First-principles data

- nonpolar o-phase (Pbcn) HfO2 (111) film with 5 layers of metal ions and vacuum on both sides, pristine surface, indexed using lattice parameters 4.9, 5.7 and 5.2 Å: one-shot HSE06 on r2SCAN+rVV10 orbitals and geometries (remark: not checked against measurements; the k-mesh can miss a band edge) electron affinity (from the bulk band edge, mean of both faces) 2.01 eV
- isolated slab with 6 metal-atom layers built from bulk antipolar Pbca ZrO2 in the (010) orientation, indexed with a = 10.1 Å, b = 5.3 Å, c = 5.1 Å, coverage of 5 H2O per 51 Å² on each surface: r2SCAN+rVV10 (remark: not checked against measurements; some molecules are loosely bound and turn easily; sensitive to the arrangement of H; the k-mesh can miss a band edge) electron affinity (from the bulk band edge, mean of both faces) 2.27 eV
- a free-standing (110) film of 8 cation layers cut from monoclinic (P21/c) Hf0.5Zr0.5O2, Hf and Zr in alternate planes, with 3 × (O replaced by NH) on each face per 38 Å² cell: one-shot HSE06 on r2SCAN+rVV10 orbitals and geometries (remark: not checked against measurements; sensitive to the arrangement of H; the k-mesh can miss a band edge) electron affinity (from the bulk band edge, mean of both faces) 0.64 eV